DFT results

orthorhombic CrCs3S2Se2 in Fmm2, no. 42
functional: r2SCAN+rVV10
chromium site moment: 1.11 μB
selenium site moment: -0.04 μB
sulfur site moment: -0.05 μB

monoclinic Pd5Sb in C2/m, no. 12
functional: r2SCAN meta-GGA
Im ε_inter at ħω = 3 eV: 9.8
Im ε_inter at ħω = 5 eV: 6.1

orthorhombic KO4SeTl in Cmcm, no. 63
functional: HSE06 hybrid DFT
calculated band-gap energy: 5.03 eV

monoclinic AuBi2CuMg2 in Pm, no. 6
functional: r2SCAN meta-GGA
volume: 23.0 Å³ per atom

hexagonal NiPd2Zn3Zr3 in P-62m, no. 189
functional: r2SCAN meta-GGA
Ni NQCC (absolute value): 1.57 MHz
Ni NQR frequency ν_NQR (highest line): 0.786 MHz
EFG tensor eigenvalue V_zz for Pd: 11.7 ×10²¹ V/m²
EFG asymmetry parameter η at the Pd site: 0.00
Pd NQCC (absolute value): 186 MHz
Pd NQR frequency ν_NQR (highest line): 55.9 MHz

monoclinic Au6MgY in C2/m, no. 12
functional: r2SCAN meta-GGA
volume-specific absorption cross-section σ_abs/V of a small sphere in H₂O (400–700 nm): 26 μm²/μm³
volume-specific absorption cross-section σ_abs/V of a small sphere in H₂O (700–1350 nm): 3.3 μm²/μm³

rhombohedral Co3FeSc2 in R-3m, no. 166
functional: r2SCAN meta-GGA
remark: metallic, and in good metals electrons carry most of the heat
bulk-to-shear modulus ratio: 3.25
compressional wave velocity: 5.50 km/s
sound velocity v_T (shear mode): 2.57 km/s
average sound velocity: 2.89 km/s
Debye temperature: 358 K
κ_L,min: 1.0 W/m·K

orthorhombic ClO2Pa in Cmcm, no. 63
functional: r2SCAN+rVV10
valence-band density-of-states effective mass: 1.2 mₑ
effective density of states at the valence band edge at 300 K: 3.4e+19 cm^-3
valence-band separation E_v1 − E_v2: 0.01 eV